Computed values

compound, symmetry, case, method, remark, result
RuIn₃, P4₂/mnm, "(001)-oriented surface, top layer a half layer of In, then RuIn", r2SCAN meta-GGA, -, work function φ 4.44 eV
BaSbO2Cl, Cmcm, Eu on Sb's site, r2SCAN with HSE06 band edges, further charges may be stable, number of unpaired electrons per defect of charge 0 6; number of unpaired electrons per defect of charge -1 7
Cd₃ZnS₄, P4̄3m, "(110)-oriented surface, top layer CdZnS₂, then S, from the bulk band edges", r2SCAN meta-GGA, -, E_vac − E_VBM 6.36 eV
Pt₄Zn₃Al, I4/mmm, "(001)-oriented surface, top layer a half layer of Zn, then 2 Pt", r2SCAN meta-GGA, -, outward displacement of the outermost Zn atoms relative to the slab centre -0.29 Å